DFT results

DFT-HSE06 predicts that orthorhombic Am3 As1 Se2 [Immm, orthorhombic] has a calculated band gap in one spin channel of 1.72 eV. DFT-r2SCAN gives orthorhombic Ir4 La3 Zn4 [Immm, orthorhombic] a R(450 nm) of 60 %, a R(550 nm) of 60 %, a R(633 nm) of 60 % and a R(650 nm) of 60 %. r2SCAN+rVV10 gives monoclinic Ge1 O1 Se1 [C2, monoclinic] a Pugh's ductility index (B/G) of 1.57, a longitudinal speed of sound of 3.00 km/s, a shear sound velocity of 1.76 km/s, a Debye-averaged speed of sound of 1.95 km/s, a Debye temperature (Θ_D) of 207 K and a minimal lattice thermal conductivity (k_min) of 0.46 W/(m K). DFT-r2SCAN gives orthorhombic Fe1 Pd3 [Imm2, orthorhombic] a magnetic moment at the Fe site of 3.48 μB. When Fe1 Pd3 (Cu3Au type, Pm-3m) is measured, the ordered moment is 3.1 μB (for Fe, atomically ordered, neutron diffraction). DFT-r2SCAN predicts that tetragonal C1 In1 Sc1 Ti2 [P4/mmm, tetragonal] has a density of states at the Fermi level of 0.49 per eV per atom. r2SCAN+U predicts that trigonal Cs1 Mo1 O8 S2 [P-3, trigonal] has an EFG tensor eigenvalue V_zz for Cs of 5.86 ×10²¹ V/m², a (V_xx − V_yy)/V_zz at the Cs site of 0.00, a modulus of the cesium nuclear quadrupole coupling e²Qq/h of 0.486 MHz, a frequency of the uppermost Cs NQR line of 0.104 MHz, an EFG tensor eigenvalue V_zz for Mo of -1.81 ×10²¹ V/m² and a (V_xx − V_yy)/V_zz at the Mo site of 0.00. DFT-r2SCAN gives tetragonal Ca2 O4 Ru1 [I4/mmm, tetragonal] a modulus of the ruthenium nuclear quadrupole coupling e²Qq/h of 17.5 MHz and a frequency of the uppermost Ru NQR line of 5.26 MHz. DFT-r2SCAN predicts that hexagonal Al3 In2 Pd1 Y3 [P-62m, hexagonal] has a lightness in the CIE L*a*b* color space of 77, a CIELAB a* (+ red, − green) of -2, a CIELAB yellow-blue coordinate b* of 2 and a chroma in the CIE L*a*b* colour space of 3. DFT-r2SCAN predicts that hexagonal C1 K1 O5 Pu1 [P63/mmc, hexagonal] has a conduction-band effective mass parallel to the ab plane of 6.7 m₀. r2SCAN+rVV10 predicts that CrTi2Se6 [C2/m] has an incompressibility of 36 GPa. DFT-r2SCAN gives monoclinic Fe1 P2 Zr2 [C2/m, monoclinic] an average volume of zirconium atoms by Bader partitioning of 13.4 Å^3, an average volume of iron atoms by Bader partitioning of 12.3 Å^3 and an average volume of phosphorus atoms by Bader partitioning of 20.8 Å^3. DFT-r2SCAN predicts that hexagonal Al1 Sr1 Zn1 [P-6m2, hexagonal] has a calculated band-gap energy of 0.00 eV. r2SCAN+U predicts that tetragonal Cr1 Mn1 O6 Ti1 [P42nm, tetragonal] has a ∂E_g/∂p of 7.8 meV/GPa, a calculated V(dE_g/dV) of -1.88 eV, a calculated hydrostatic deformation potential of the lowest direct gap (dE/d ln V) of -1.88 eV, a relative change in magnetic moment per unit volumetric strain, (dM/M)/(dV/V) of 0.71 and a bulk modulus B of 242 GPa. r2SCAN+rVV10 predicts that monoclinic Be1 Cs1 Pa1 S4 [P21/m, monoclinic] has an EFG tensor eigenvalue V_zz for Cs of 6.78 ×10²¹ V/m², a (V_xx − V_yy)/V_zz at the Cs site of 0.83, a modulus of the cesium nuclear quadrupole coupling e²Qq/h of 0.562 MHz, a frequency of the uppermost Cs NQR line of 0.112 MHz, an EFG tensor eigenvalue V_zz for Be of -0.125 ×10²¹ V/m² and a (V_xx − V_yy)/V_zz at the Be site of 0.87. DFT-r2SCAN predicts that tetragonal Ba1 Ge3 Pd1 [I4mm, tetragonal] has a N_5d(E_F) of Ba in states/(eV·Ba atom) of 0.22, a N_4d(E_F) of Pd in states/(eV·Pd atom) of 0.22, a N_4s(E_F) of Ge in states/(eV·Ge atom) of 0.047 and a N_4p(E_F) of Ge in states/(eV·Ge atom) of 0.35. r2SCAN+rVV10 predicts that Be(H2PO2)2 [P41212] has an incompressibility of 24 GPa. DFT-r2SCAN gives hexagonal Ca1 Co2 Ga1 [P63/mmc, hexagonal] a spectral position of the reflectivity minimum of 490 nm and a reflectivity at the bottom of the spectral dip of 46 %. DFT-r2SCAN gives monoclinic C3 Cr2 Tm2 [C2/m, monoclinic] a stiffness coefficient c46 of 18.7 GPa. DFT-r2SCAN predicts that rhombohedral Rh2 Sb1 Sr1 [R-3m, rhombohedral] has a V/N of 23.1 Å^3/atom. DFT-r2SCAN gives tetragonal Cu1 Pd1 Zn1 [I4mm, tetragonal] an E_f of -0.29 eV per atom. DFT-HSE06 gives monoclinic Zn3(AsO4)2·8H2O [C2/m, monoclinic] a calculated smallest direct band-gap energy E_g,dir of 5.60 eV and a calculated E_g^SOC of 5.42 eV. r2SCAN + spin-orbit coupling gives GaAl3N4 [Cm] a valence-band spin-splitting energy of 3 meV, a valence-band spin-splitting strength α_v of 0.06 eV Å and a SOC-induced conduction-band spin splitting of 0.00 meV. DFT-r2SCAN gives La2Rh2Sb [Immm] an interband ε_2 averaged over 800–2500 nm of 19. DFT-r2SCAN gives CsTaWO6 [Imma] a per-atom electron population of the occupied Cs(5p) states of 6.0, a band center ε_5p − E_VBM of occupied Cs states of -6.18 eV, a per-atom electron population of the occupied Ta(5d) states of 2.3, a band center ε_5d − E_VBM of occupied Ta states of -3.34 eV, a per-atom electron population of the occupied W(5d) states of 3.0 and a band center ε_5d − E_VBM of occupied W states of -4.17 eV.